| compound | symmetry | case | experiment | theory | remark | result |
|---|---|---|---|---|---|---|
| tetragonal K$_3$Cd$_2$Cl$_7$ | I4/mmm | on the lattice of Rb3Cd2Cl7 | - | DFT-HSE06 | without LO-TO splitting | highest phonon wavenumber at q = 0 (without LO–TO splitting) 227 1/cm |
| monoclinic Cd$_4$S$_3$Te | Cm | -0.5% uniaxial strain along [100] | - | N12 | - | E$_{strained}$ − E$_{unstrained}$ 0.166 meV atom⁻¹; uniaxial stress (tension positive) -0.249 GPa |
| tetragonal Pb$_3$GeO$_8$ | P$\bar{4}$m2 | - | - | DFT-PBEsol | - | calculated band-gap energy 0.00 eV |
| trigonal TaNb$_2$Si$_3$C$_6$ | P3m1 | on the lattice of TaTi2Si3C6 | - | DFT-r2SCAN | - | density of states N(E) averaged over approximately E$_F$ ± 0.4 eV 0.278 states/eV per atom |
| 4H-SnS$_2$ | P6$_3$mc | +2% biaxial strain in the (0001) plane | unstrained SnS2 (CdI2 type (C6), P-3m1): smallest direct gap = 2.88 eV (direct transition, optical absorption) | DD-r2SCANH | - | calculated direct gap E$_g$,dir 2.559 eV |
| 3R-MoS2 | R3m | +1% uniaxial strain along [1-100] | - | DFT (LDA) | - | lowest optical phonon frequency at Γ (imaginary shown as negative) 293.1 1/cm |
| orthorhombic ScAsO$_4$ | Cmmm | - | - | LAK | - | hole conductivity effective mass (directional harmonic mean) 1.820 m₀ |
| rhombohedral Hg$_2$Zn$_3$Se$_2$Te$_3$ | R3m | - | - | MGGAC | - | calculated direct gap E$_g$,dir 0.612 eV |
| orthorhombic Sr$_2$PdPtSn$_6$ | Amm2 | - | - | LAK | doubtful: it includes the strain energy of another functional's geometry | enthalpy of mixing ΔH$_{mix}$ from the I4mm end members SrPdSn$_3$ and SrPtSn$_3$ 1.309 meV atom⁻¹ |
| trigonal KCu$_3$O$_2$ | P$\bar{3}$m1 | - | - | MACE-MPA-0 (machine-learned potential) | - | bulk modulus K 34 GPa |
| orthorhombic ZnCdTe$_2$ | Pmn2$_1$ | - | - | rev-vdW-DF2 | - | calculated band-gap energy 0.82 eV |
| HfSnSe2Te2 | P-3m1 | - | - | rVV10 | - | bulk modulus K 32 GPa |